Computed values

| formula | space group | case | method | absorption edge at α = 10 μm⁻¹ [eV] | reflectivity at 589 nm [%] | refractive index at 589 nm | optical extinction coefficient at a wavelength of 589 nm | refractive index at 193 nm | optical extinction coefficient at a wavelength of 193 nm | experimental value |
|---|---|---|---|---|---|---|---|---|---|---|
| Ni2In-type SrF2 | P63/mmc | under 12 GPa | AM05 | 7.804 | 6.086 | 1.655 | 0.000 | 1.827 | 0.000 | SrF2 (Fm-3m) at ambient pressure: refractive index = 1.438 (at 589 nm, 298 K) |
| VAsO5 | P4/nmm | lattice fixed to that of VPO5 | TASK | 3.718 | 13.06 | 2.132 | 0.000 | 2.717 | 0.795 | - |
| CaSbO3 | R-3 | on the lattice of CaBiO3 | DFT (PBEsol) | 1.817 | 28.86 | 2.821 | 1.123 | 1.749 | 1.081 | - |
| CdBe4Te5 | I-4m2 | - | MGGAC | 3.944 | 19.97 | 2.616 | 0.000 | 2.335 | 3.044 | - |
| ZrCu3LiTe4 | P-43m | shear strain of +1.2% between the [001] and [110] directions | DFT (r2SCAN) | 2.205 | 34.62 | 3.841 | 0.253 | 2.070 | 1.520 | - |
| Ag2LiCl3 | Cmcm | - | DFT (r2SCAN) | 4.020 | 12.16 | 2.071 | 0.000 | 2.015 | 0.663 | - |
| SrSbAsO6 | P312 | - | DFT (r2SCAN) | 4.904 | 9.092 | 1.863 | 0.000 | 1.859 | 0.537 | - |
| PbZrF6 | Cmme | - | mBJ | 6.698 | 5.368 | 1.603 | 0.000 | 2.024 | 0.010 | - |
| VTlF8 | Amm2 | lattice fixed to that of TlNbF8 | evGW0@r²SCAN | 6.265 | 6.181 | 1.662 | 0.000 | 2.301 | 0.251 | - |
| SrGe2Br6 | C2/m | - | r²SCAN+rVV10 | 3.601 | 16.96 | 2.400 | 0.000 | 1.044 | 1.647 | - |
| trigonal Se | P3121 | - | HSE06+D3 | 2.592 | 24.29 | 2.943 | 0.000 | 1.892 | 0.965 | refractive index = 2.737 (trigonal, class 32, single crystal, at 1150 nm, in the basal plane) |
| HgLi2SiSe4 | Pmn21 | - | hybrid DFT (HSE06) | 3.076 | 19.66 | 2.593 | 0.000 | 2.309 | 1.427 | - |